Computed values

## Ba3NpN4 (space group Pmn21)
r²SCAN results
formation energy: -1.01 eV per atom

## NaSc2PaS6 (space group R3)
r²SCAN results
formation energy: -1.92 eV per atom

## Ba10Bi7Sb3O30 (space group P-1)
r²SCAN results
formation energy: -2.14 eV per atom

## GaUF6 (space group Fm-3m)
r2SCAN+U results
formation energy: -3.20 eV per atom

## Cu8Ag (space group Immm)
r²SCAN results
formation energy: 0.04 eV per atom

## LaNi2Au (space group Pmma)
r²SCAN results
formation energy: -0.50 eV per atom

## Li4Ni3Fe(PO4)4 (space group Pm)
r2SCAN+U results
formation energy: -2.29 eV per atom

## MgInGaS4 (space group I-4)
r²SCAN results
formation energy: -1.04 eV per atom

## Au12In3Sn (space group Pmm2)
r²SCAN results
formation energy: -0.11 eV per atom

## Y4ZnIn3 (space group P4/mmm)
r²SCAN results
formation energy: -0.56 eV per atom

## VTeF2 (space group P2/c)
r2SCAN+U+rVV10 results
formation energy: -2.10 eV per atom

## Mn3Zn (space group P4/mmm)
r²SCAN results
formation energy: -0.07 eV per atom

## Ti4MoCo3 (space group P4/mmm)
r²SCAN results
formation energy: -0.30 eV per atom

## Tl2BeGeS4 (space group I-4)
r²SCAN results
formation energy: -0.61 eV per atom

## Rb3BaMg2Cl9 (space group P-3m1)
r2SCAN+rVV10 results
formation energy: -2.39 eV per atom

## YMg2Sn2 (space group P4/mmm)
r²SCAN results
formation energy: -0.36 eV per atom

## C14H8N4S2 (space group P21/c)
r2SCAN+rVV10 results
formation energy: 0.10 eV per atom

## Hf3Co4P4 (space group Immm)
r²SCAN results
formation energy: -0.96 eV per atom

## LuFe6Ge6 (space group P6/mmm)
r²SCAN results
formation energy: -0.21 eV per atom

## Ag2Rh3O8 (space group C2/m)
r²SCAN results
formation energy: -0.61 eV per atom

## MgNpBr6 (space group C2/m)
r2SCAN+rVV10 results
formation energy: -1.62 eV per atom

## SrIr (space group Cmcm)
r²SCAN results
formation energy: -0.33 eV per atom

## Sr3GaSb3 (space group Cmce)
r2SCAN+rVV10 results
formation energy: -1.06 eV per atom

## Ba2Pd6GaP (space group R-3m)
r²SCAN results
formation energy: -0.77 eV per atom

## Ta6NbRu (space group I4/mmm)
r²SCAN results
formation energy: -0.17 eV per atom

## HoYN2 (space group R-3m)
r²SCAN results
formation energy: -2.00 eV per atom

## Zr6Rh2N (space group P21/c)
r²SCAN results
formation energy: -0.81 eV per atom

## Cu2CdCl4 (space group P-42m)
r²SCAN results
formation energy: -0.87 eV per atom

## K2TlSnCl5 (space group Cmc21)
r2SCAN+rVV10 results
formation energy: -1.65 eV per atom

## Y3Ni2In4 (space group P-6)
r²SCAN results
formation energy: -0.59 eV per atom

## Mg6PdPt (space group R-3m)
r²SCAN results
formation energy: -0.45 eV per atom

## Li2ZnGeF6 (space group R3)
r²SCAN results
formation energy: -2.61 eV per atom